Simulation summary

r2SCAN+D3(BJ)-ATM gives Mo3ReS5Se3 in P3m1 an electronic density of states near the Fermi level (within about 0.4 eV) of 0.185 states/eV per atom, a spin polarization around the Fermi energy of 43.72 % and a largest single-site spin moment (m_max) of 0.531 μB.

PBEsol predicts that Ti8C5 in R-3m (under biaxial strain of +3% in the (0001) plane, other dimensions fixed) has an electronic density of states near the Fermi level (within about 0.4 eV) of 0.518 states/eV per atom, an E(ε) − E(0) of 29.93 meV/atom and a direction-averaged in-plane stress σip (positive for tension) of 12.48 GPa.

PBEsol predicts that Au7Ag3Sn2Bi3 in P3m1 has an electronic density of states near the Fermi level (within about 0.4 eV) of 0.358 states/eV per atom.

PBEsol predicts that Sr2PdAu3Ge4 in C222 has an electronic density of states near the Fermi level (within about 0.4 eV) of 0.393 states/eV per atom.

LDA gives Sn2CdO3 in P4/nmm (constrained to the Sn2ZnO3 lattice) an electronic density of states near the Fermi level (within about 0.4 eV) of 0.210 states/eV per atom.

PBE gives NbSi6C7 in R3m an electronic density of states near the Fermi level (within about 0.4 eV) of 0.173 states/eV per atom.

PBE predicts that NiPd in P4/mmm (P4/mmm chemical order, 22% hetero-pairs) has an electronic density of states near the Fermi level (within about 0.4 eV) of 1.449 states/eV per atom, a spin polarization around the Fermi energy of -51.13 % and a largest single-site spin moment (m_max) of 0.746 μB.

PBE gives Ir4Ni4Ge3Si5 in Pm (shear strain of +3.6% between the [100] and [001] directions) an electronic density of states near the Fermi level (within about 0.4 eV) of 0.340 states/eV per atom.

PBE+D3(BJ) gives Mo3ReS8 in Imm2 (at 3 GPa) an electronic density of states near the Fermi level (within about 0.4 eV) of 0.241 states/eV per atom.

PBE gives Pb6C5Ge in P31m an electronic density of states near the Fermi level (within about 0.4 eV) of 0.090 states/eV per atom.

LDA gives Pd5NiTe6 in P-3m1 an electronic density of states near the Fermi level (within about 0.4 eV) of 0.533 states/eV per atom.

PBE+D3(BJ) predicts that TaWMo2Se8 in Pmm2 (under biaxial strain of +2.4% in the (010) plane, other dimensions fixed) (remark: doubtful) has an electronic density of states near the Fermi level (within about 0.4 eV) of 0.262 states/eV per atom.

PBEsol predicts that Pb2Si6CGe7 in P3m1 (at 1.5 GPa) has an electronic density of states near the Fermi level (within about 0.4 eV) of 0.209 states/eV per atom.

revPBE gives VS2 in Pa-3 (-1% biaxial strain in the (001) plane) (remark: doubtful) an electronic density of states near the Fermi level (within about 0.4 eV) of 0.920 states/eV per atom and a spin polarization around the Fermi energy of 47.66 %.

rSCAN predicts that In3Al3N4As2 in P3m1 has an electronic density of states near the Fermi level (within about 0.4 eV) of 0.053 states/eV per atom.

PBEsol predicts that Ti5Si3 in P63/mcm has an electronic density of states near the Fermi level (within about 0.4 eV) of 0.698 states/eV per atom.